r2SCAN+rVV10 run on rhombohedral AuSn3Te4 (R3m) finished: unscreened Drude plasma energy = 2.26 eV, minimum unscreened ħω_p over polarizations = 1.85 eV, lowest plasmon excitation energy = 14.33 eV, fraction of incident sunlight absorbed by an opaque specimen = 44 %, light transmittance τv of a 10 nm layer = 13 %, bandwidth of hyperbolic dispersion = 0.00 eV
r²SCAN run on Sr3GdRhO6 (R-3c) finished: O quadrupolar coupling magnitude = 5.06 MHz, highest zero-field quadrupole resonance frequency of the O nuclei = 1.51 MHz
HSE run on rhombohedral AuFr3Rb2Sb2 (R-3m) finished: calculated minimum direct band gap = 1.72 eV, calculated Eg (with SOC) = 1.17 eV, calculated smallest direct gap including spin–orbit coupling (SOC) = 1.55 eV
r2SCAN+U run on triclinic CaFeO14P4V (P1) finished: hull distance = 27 meV/atom, volumetric mass density = 3.09 g/cm3
r2SCAN+rVV10 run on monoclinic S4SiSn2 (P21/c) finished: bulk modulus divided by modulus of rigidity = 1.60, compressional wave velocity = 3.21 km s⁻¹, transverse acoustic velocity = 1.87 km s⁻¹, mean sound speed = 2.08 km s⁻¹, TD = 213 K, amorphous limit of the lattice thermal conductivity = 0.46 W/mK
r²SCAN run on orthorhombic AuY2Zn3 (Fmmm) finished: imaginary part of the interband dielectric function at 0.5 eV = 66, imaginary part of the interband dielectric function at 0.75 eV = 51, imaginary part of the interband dielectric function at 1 eV = 32, imaginary part of the interband dielectric function at 1.25 eV = 18, imaginary part of the interband dielectric function at 1.5 eV = 16, imaginary part of the interband dielectric function at 2 eV = 10
r²SCAN run on orthorhombic CoPd2Se2 (Ibam) finished: bulk modulus = 109 GPa
r²SCAN run on rhombohedral Al9CaMg2 (R-3m) finished: mean atomic volume = 19.0 Å³ per atom
r2SCAN+SOC run on orthorhombic Al2Se4Sn (Cccm) finished: hole-band spin splitting = 0.00 meV, valence-band spin-splitting coefficient α = 0.00 eV Å, conduction-electron spin splitting = 0.00 meV, conduction-band spin-splitting constant α = 0.00 eV Å
r2SCAN+U run on ZnMn4F10 (R-3m) finished: modulus of rigidity (G) = 33.5 GPa, tensile modulus = 92.0 GPa, ν = 0.37, volumetric mass density = 4.66 g/cm3, B = 119 GPa, universal elastic anisotropy index = 4.3
r2SCAN+rVV10 run on NaTl2AlBr6 (P-3m1) finished: Al–Br nearest-neighbor distance = 2.51 Å, Na–Br nearest-neighbor distance = 2.86 Å, Tl–Br nearest-neighbor distance = 3.33 Å
r²SCAN run on cubic BiGePt (P213) finished: imaginary part of the interband dielectric function at 0.5 eV = 162, imaginary part of the interband dielectric function at 0.75 eV = 75, imaginary part of the interband dielectric function at 1 eV = 42, imaginary part of the interband dielectric function at 1.25 eV = 35, imaginary part of the interband dielectric function at 1.5 eV = 30, imaginary part of the interband dielectric function at 2 eV = 27
r²SCAN run on Th3Au2Si4 (C2/m) finished: occupation n_3p per Si atom = 2.9, occupied Si 3p band centre relative to EF = -3.67 eV
r2SCAN+rVV10 run on CdF4 (C2/m) finished: NN F–F separation = 1.42 Å, Cd–F nearest-neighbor distance = 2.24 Å
r²SCAN run on YAgZn10 (Pmmm) finished: average Bader volume of Y = 16.5 Å3, average Bader volume of Ag = 21.2 Å3, average Bader volume of Zn = 15.6 Å3
r²SCAN run on Sr3CdTa2O9 (C2) finished: CBM effective mass = 2.30 m₀
r²SCAN run on V2WSi2 (P4/mbm) finished: unscreened Drude plasma energy = 3.77 eV, minimum unscreened ħω_p over polarizations = 3.18 eV, lowest plasmon excitation energy = 21.73 eV, fraction of incident sunlight absorbed by an opaque specimen = 43 %, light transmittance τv of a 10 nm layer = 26 %, bandwidth of hyperbolic dispersion = 0.00 eV
r2SCAN+rVV10 run on orthorhombic C8H8Cl4N4Zn (Cmcm) finished: hole effective mass along b = 1.8 m₀, mh* (∥ a) = 2.3 m₀, c-axis hole effective mass = 8.3 m₀
r²SCAN run on rhombohedral Ni15Ru2Y2 (R-3m) finished: NN Ni–Ni separation = 2.38 Å, NN Ru–Ru separation = 2.39 Å, Y–Ni nearest-neighbor distance = 2.92 Å
r2SCAN+rVV10 run on monoclinic K2SmTe4Tm (P2/m) finished: mean atomic volume = 35.0 Å³ per atom
r2SCAN+rVV10 run on KLiLa2Br8 (P2/m) finished: ΔEf = -2.06 eV per atom
r2SCAN+rVV10 run on RbI2Br4 (Fddd) finished: imaginary part of the interband dielectric function at 3 eV = 0.74, imaginary part of the interband dielectric function at 5 eV = 1.2
r2SCAN+U run on monoclinic Cs7Cu6F19 (P21/c) finished: ΔEf = -2.42 eV per atom
r2SCAN+U run on monoclinic Ba3O9V2Zr (C2) finished: effective electron mass in the b direction = 0.94 m₀, electron effective mass at 20° from [101] = 1.4 m₀